Computed values

- Y2Pt3AuGa4 in P-4m2, No. 115: r2SCAN Y-4d N(EF) per eV per Y atom 0.78, Pt-5d N(EF) per eV per Pt atom 0.29, Au-5d N(EF) per eV per Au atom 0.14, Ga-4s N(EF) per eV per Ga atom 0.039, Ga-4p N(EF) per eV per Ga atom 0.42